With HSE06+D3(BJ)//r2SCAN+rVV10, we obtain for a single Ge atom adsorbed on monolayer 1T-PtSe2 (remark: not checked against measurements) an adsorption energy from the free atom (negative if bound) of -2.503 eV.
Calculations on a single Mo adatom on Ag(111) under 3% of biaxial compression with RPBE (remark: the same calculation in r2SCAN+rVV10 missed its lab check on metal adatoms) yield an adsorption energy from the free atom (negative if bound) of -1.338 eV.
Calculations on a single lead adatom on the silicon (100)-(2×1) surface with one chlorine atom bonded to every dimer atom with HSE06+D3(BJ)//r2SCAN+rVV10 (remark: the same calculation in r2SCAN+rVV10 missed its lab check on metal adatoms; the adatom is metastable, as it's lower once it enters or rearranges the surface; may depend on the cell and k-mesh) yield an adsorption energy from the free atom (negative if bound) of -1.655 eV.
With RPBE, we obtain for isolated Co(ads) on biaxially strained Ti(0001) (ε = −3%, compressive) (remark: the same calculation in r2SCAN+rVV10 missed its lab check on metal adatoms; probably depends on the cell's size; functionals disagree on its spin; the clean slab's structure differs between functionals) an adsorption energy from the free atom (negative if bound) of -4.376 eV.